* KMgBiCl6 (space group P312), at 3 GPa: TASK hole mass (harmonic mean over directions) 3.115 m_e
* CO2 (space group Pa-3), at 8 GPa: rVV10 (remark: doubtful) hole mass (harmonic mean over directions) 2.853 m_e